Nb2Co3Ag (R-3m, rhombohedral) by PBE -> magnetic moment 0.80 μB/atom
AlCu (P4/mmm, tetragonal), -1% biaxial strain in the (110) plane by PBE -> computed bandgap 0.00 eV [experiment: unstrained AlCu (body-centered orthorhombic): band gap 0 eV (metallic, no gap)]
GdScO3 (Pnma), -3% uniaxial strain along [100] by PBE (remark: doubtful) -> conduction-band effective mass 4.32 m_0
TiIrO3 (R3c, rhombohedral) by PET-OMat-S (machine-learned potential) -> C11 214.8 GPa, C12 195.2 GPa, C13 214.2 GPa, C33 284.2 GPa, C44 4.14 GPa